LDA + Landauer transport gives Ni at the Σ7 (321)[-111] symmetric tilt grain boundary in fcc Rh (substituting for Rh, 1.23 solute atoms per nm²) (remark: the same calculation in r2SCAN missed its lab check on pure metals' clean boundaries; what a magnetic solute adds depends strongly on the functional; the functionals differ on the solute's moment; may not be converged; its magnetic state is unsure) a solute contribution to the specific grain boundary resistance of -0.012 fΩ m², a Sharvin-corrected specific resistance of 0.493 fΩ m², a mean electron reflection probability of 53.1 % and a Landauer conductance per unit cross-sectional area of 1.077 ×10¹⁵ S/m².

LAK + Landauer transport gives titanium substituted for nickel at the (111) twin boundary in MnP-structured NiSi (2.63 at/nm² of solute) (remark: the same calculation in r2SCAN missed its lab check on pure metals' clean boundaries; may not be converged) a solute contribution to the specific grain boundary resistance of 0.76 fΩ m², a Sharvin-corrected specific resistance of 2.39 fΩ m², a mean electron reflection probability of 59.2 % and a Landauer conductance per unit cross-sectional area of 0.2477 ×10¹⁵ S/m².

PBEsol + Landauer transport predicts that Co substituting for Si at the (131) twin boundary in C54 TiSi₂ (2.74 solute atoms per nm², with a the shortest axis and c the longest) (remark: the same calculation in r2SCAN missed its lab check on pure metals' clean boundaries; may not be converged) has a solute contribution to the specific grain boundary resistance of 0.090 fΩ m², a Sharvin-corrected specific resistance of 2.01 fΩ m², a mean electron reflection probability of 55.7 % and a Landauer conductance per unit cross-sectional area of 0.2763 ×10¹⁵ S/m².

r²SCAN + Landauer transport gives the Mg-decorated (101̄3)[12̄10] symmetric tilt grain boundary in hcp Ru (substitutional solute on the Ru site, 2.25 atoms nm⁻²) (remark: this method missed its lab check on pure metals' clean boundaries; may not be converged) a solute contribution to the specific grain boundary resistance of 0.191 fΩ m², a Sharvin-corrected specific resistance of 0.509 fΩ m², a mean electron reflection probability of 47.2 % and a Landauer conductance per unit cross-sectional area of 0.9275 ×10¹⁵ S/m².

r²SCAN + Landauer transport gives Mn substituting for Si at the Σ9 (221)[11̄0] symmetric tilt grain boundary of fluorite CoSi₂ (0.79 at/nm² of solute) (remark: this method missed its lab check on pure metals' clean boundaries; what a magnetic solute adds depends strongly on the functional; the functionals differ on the solute's moment; may not be converged) a solute contribution to the specific grain boundary resistance of 0.82 fΩ m², a Sharvin-corrected specific resistance of 2.80 fΩ m², a mean electron reflection probability of 69.5 % and a Landauer conductance per unit cross-sectional area of 0.2480 ×10¹⁵ S/m².

r²SCAN + Landauer transport gives Ru_Sc at the Σ3 (112)[11̄0] STGB in L1₂ Al₃Sc (1.22 at/nm² of solute) (remark: this method missed its lab check on pure metals' clean boundaries; may not be converged) a solute contribution to the specific grain boundary resistance of 0.22 fΩ m², a Sharvin-corrected specific resistance of 1.99 fΩ m², a mean electron reflection probability of 52.8 % and a Landauer conductance per unit cross-sectional area of 0.2651 ×10¹⁵ S/m².

PBEsol + SOC + Landauer transport predicts that ruthenium at the Σ5 [001](310) symmetrical tilt grain boundary in fcc iridium (substitutional solute on the Ir site, 1.07 atoms nm⁻²) (remark: the same calculation in r2SCAN missed its lab check on pure metals' clean boundaries; may not be converged) has a solute contribution to the specific grain boundary resistance of 0.008 fΩ m², a Sharvin-corrected specific resistance of 0.834 fΩ m², a mean electron reflection probability of 62.0 % and a Landauer conductance per unit cross-sectional area of 0.7427 ×10¹⁵ S/m².

PBEsol + SOC + Landauer transport gives Ru at the Σ9 (114)[11̄0] symmetric tilt grain boundary in bcc W (substitutional solute on the W site, 1.17 atoms nm⁻²) (remark: the same calculation in r2SCAN missed its lab check on pure metals' clean boundaries; may not be converged) a solute contribution to the specific grain boundary resistance of 0.030 fΩ m², a Sharvin-corrected specific resistance of 1.62 fΩ m², a mean electron reflection probability of 56.7 % and a Landauer conductance per unit cross-sectional area of 0.3492 ×10¹⁵ S/m².

r²SCAN + Landauer transport gives ruthenium at a Σ7 (321)[1̄11] symmetrical tilt grain boundary in body-centered cubic molybdenum (substitutional solute on the Mo site, 1.08 atoms nm⁻²) (remark: this method missed its lab check on pure metals' clean boundaries; may not be converged) a solute contribution to the specific grain boundary resistance of 0.015 fΩ m², a Sharvin-corrected specific resistance of 0.782 fΩ m², a mean electron reflection probability of 48.2 % and a Landauer conductance per unit cross-sectional area of 0.6168 ×10¹⁵ S/m².

r²SCAN + Landauer transport gives a symmetric Σ9 (221)[11̄0] tilt boundary with Ru-for-Ni substitution in NiAl (CsCl prototype) (4.06 at/nm² of solute) (remark: this method missed its lab check on pure metals' clean boundaries; a lower structure may exist; the solute hardly binds there; the solute's site lies off the boundary plane; may not be converged) a solute contribution to the specific grain boundary resistance of 0.030 fΩ m², a Sharvin-corrected specific resistance of 1.15 fΩ m², a mean electron reflection probability of 54.9 % and a Landauer conductance per unit cross-sectional area of 0.4777 ×10¹⁵ S/m².

PBEsol + Landauer transport gives Co solute at the fcc Cu Σ3 (112)[11̄0] STGB (substitutional solute on the Cu site, 6.39 atoms nm⁻²) (remark: the same calculation in r2SCAN missed its lab check on pure metals' clean boundaries; the solute hardly binds there; the solute's site lies off the boundary plane; the functionals differ widely on the added resistance; what a magnetic solute adds depends strongly on the functional; may not be converged) a solute contribution to the specific grain boundary resistance of 0.24 fΩ m², a Sharvin-corrected specific resistance of 0.344 fΩ m², a mean electron reflection probability of 28.0 % and a Landauer conductance per unit cross-sectional area of 0.8130 ×10¹⁵ S/m².

LAK + Landauer transport gives P substituting for Al at the Σ7 (321)[-111] symmetric tilt grain boundary in CsCl-type RuAl (1.0 solute atoms per nm²) (remark: the same calculation in r2SCAN missed its lab check on pure metals' clean boundaries; may not be converged) a solute contribution to the specific grain boundary resistance of -0.090 fΩ m², a Sharvin-corrected specific resistance of 1.09 fΩ m², a mean electron reflection probability of 59.8 % and a Landauer conductance per unit cross-sectional area of 0.5485 ×10¹⁵ S/m².